First-principles data

CoPd [R-3m] (at 3 GPa) was studied in MN15-L, where its magnetic moment per atom equals 1.12 μ_B/atom. In the lab, CoPd (Fm-3m) at ambient pressure shows a saturation moment per atom of 1.16 μB (extrapolated to 0 K and infinite field, magnetic induction).
Ga5NiPdSr [Imm2] (+6.75% shear strain between [100] and [001]) was studied in r2SCAN, where its electronic DOS in a window of about ±0.2 eV centered on the Fermi energy equals 0.280 states/eV per atom.
Within PET-MAD-S 1.6 (machine-learned potential), Ag3AuCd2Ge2S4Se4 [C2] (remark: without LO-TO splitting) is found to have a highest-frequency Γ mode without LO–TO splitting of 357 cm⁻¹.
A sheet of Al2TeSe was studied in GW (G₀W₀@HSE06), where its theoretical electronic band gap equals 3.35 eV.
Within OFR2, monoclinic NbTe2 (remark: doubtful: it includes the strain energy of another functional's geometry) is found to have a heat of formation of -0.52 eV atom⁻¹.
Hf3S4Se4W [Cm] (Cm order with 33% unlike pairs) was studied in PET-MAD-S 1.6 (machine-learned potential), where its modulus of rigidity (Hill average) equals 28.43 GPa, its VRH-averaged elastic modulus E equals 70.89 GPa, its ω_max(Γ) of the simulation cell equals 382.4 cm⁻¹, its energy per atom referenced to the R3m atomic arrangement equals -45.90 meV atom⁻¹, its Poisson's ratio from the Hill-averaged bulk and shear moduli equals 0.247 and its polycrystalline longitudinal sound velocity equals 3.483 km/s.
Within r2SCAN, Sr2RhFeSi2 [P-4m2] is found to have a mean atomic volume of 24.4 Å^3/atom.
Within PBEsol, AuIn3Sb2Te2 [P-4m2] is found to have a heat of formation of -0.12 eV atom⁻¹.
Within r2SCAN, Au3In2Ni4 [C2/m] (-2% biaxial strain in the (001) plane) is found to have a unit cell dimension a of 7.865 angstrom, a b-axis lattice constant of 4.021 angstrom, a cell parameter along the c axis of 8.377 angstrom, a ρ_calc of 13.35 g/cc, a ⟨d_NN⟩ of 2.617 angstrom and a minimum distance from In to its nearest neighbors of 2.623 angstrom.
Ge3HfRu4 [Pmmm] was studied in v2-sregTM, where its electronic DOS in a window of about ±0.2 eV centered on the Fermi energy equals 0.200 states/eV per atom.
C7H10O5 [P1] was studied in rVV10, where its theoretical lowest direct bandgap equals 4.587 eV.
O8V3W [P2/m] (+2.4% shear strain between [010] and [001]) was studied in SCAN, where its theoretical electronic band gap equals 0.00 eV.